r2SCAN+rVV10 run on SiO2(101) (α-cristobalite, 4.9 single silanols/nm²), band of the O-H stretch of weakly hydrogen-bonded OH bonded to Hf and Si (one mode per cell) at the reacting site after the step O-HfCl3* + H2Se → O-HfCl2(SeH)* + HCl (earlier: HfCl4 binds at O-H and loses Cl as HCl), 1.6 nm² cell (remark: such values missed their lab check in r2SCAN+rVV10; the product may have lower forms; rough for a hydrogen-bonded group) finished: anharmonic vibrational frequency in the Morse approximation = 3358 cm-1